First-principles data

| crystal | symmetry | case | method | remark | result | experiment |
|---|---|---|---|---|---|---|
| LaBN2 | #2 | - | r²SCAN | - | density 5.78 g/cm³; energy above competing phases -12 meV/atom; cohesive energy 6.49 eV/atom | - |
| Ag8Hg3Ge4WO16 | #1 | - | r²SCAN | - | shear modulus 12 GPa; Young's modulus 35 GPa | - |
| Sc2Te5O13 | #2 | - | r²SCAN+rVV10 | - | magnetic moment 0.0 μB per atom | - |
| Au32O | #221 | no spin | r²SCAN | - | density 18.26 g/cm³; cohesive energy 3.36 eV/atom; states at Fermi level 0.251 per eV per atom | - |
| MoSi | #129 | single germanium impurity atom | r²SCAN | - | heat of solution of Ge on Si's site 0.14 eV; heat of solution of Ge on Si's site at saturation 0.22 eV; change of volume by one atom of Ge on Si's site 2.3 Å³ | - |
| BaSrZnP2 | #36 | (1 0 0) facet, atoms: as cut | r²SCAN+rVV10 | - | semilocal ionisation energy 3.75 eV; semilocal electron affinity 2.84 eV | - |
| YHf5N4 | #12 | - | r²SCANh | - | volume 14 Å³ per atom | - |
| Bi6Ti3WO18 | P1 | (1-13) surface | r²SCAN | - | surface energy 0.8 J/m² | - |
| carbon ditelluride (CTe2) | #122 | no spin | r²SCAN+rVV10 | - | volume 25 Å³ per atom | - |
| La2MgRuO6 | P21/c | - | r²SCAN | - | magnetic moment 0.2 μB per atom | - |
| Hg8Cd7VTe8S8 | #1 | - | r²SCAN+rVV10 | the magnetic order is undecided | magnetic moment 0.1 μB per atom | - |
| EuGaSi | #187 | - | r²SCAN | - | shear modulus 53 GPa; Young's modulus 125 GPa | - |
| Fe2CoSn | #216 | - | r²SCAN | - | largest atomic moment 2.95 μB; magnetisation 1.39 T; size of the spin polarisation at Fermi level 63 %; lead of parallel spins over the best other order 80 meV per magnetic atom | - |
| HfZrN2 | #166 | Br_i | r²SCAN | - | change of the cell's net moment with one Br atom added 0.00 μB | - |
| LaGd2Ni9 | #166 | - | r²SCAN | - | formation energy -0.3 eV per atom | - |
| Ca6MoO8 | #225 | (3 1 1) facet | r²SCAN | - | surface energy 1.3 J/m² | - |
| ZrCoGa | #189 | (11-21) facet | r²SCAN | - | adsorption energy of whole NH3 in r2SCAN -1.14 eV | - |
| Zr3Fe4Ge4 | #71 | - | r²SCAN | - | bulk modulus 140 GPa | - |
| GeTaTe6 | #12 | - | r²SCAN+rVV10 | - | barrier to sliding 5.62 meV/Å²; barrier to sliding, at the harder gap if there are two 5.62 meV/Å² | - |
| Pd4Te | #43 | (1 1 1) facet | r²SCAN | - | surface energy 1.0 J/m² | - |
| monoclinic GeP | C2/m | - | r²SCAN+D4 | - | formation energy 0.0 eV per atom | formation enthalpy = -21 kJ/mol (298.15 K) |
| HfN | P63/mmc | (10-12) surface | r²SCAN | - | work function 3.6 eV | HfN (Fm-3m): work function = 3.7 eV |
| Pd5HgSe | P4/mmm | - | r²SCAN | - | magnetic moment 0.0 μB per atom | - |
| Na2Te4O9 | P-1 | (10-1) surface | r²SCAN | - | surface energy 0.3 J/m² | - |